According to DFT-LDA, Ta<sub>2</sub>LaCeSe<sub>2</sub> [P4mm] (remark: doubtful: it includes the strain energy of another functional's geometry) has a formation enthalpy of -0.56 eV/atom. According to MACE-MPA-0 (machine-learned potential), RuPtNiSi6 [Imm2] has a formation enthalpy of -0.39 eV/atom. According to TPSS, CaGeSi [R3m] (remark: doubtful: it includes the strain energy of another functional's geometry) has a formation enthalpy of -0.46 eV/atom. At the DFT (PBEsol) level, GeWO<sub>5</sub> [Amm2] shows a formation enthalpy of -1.77 eV/atom.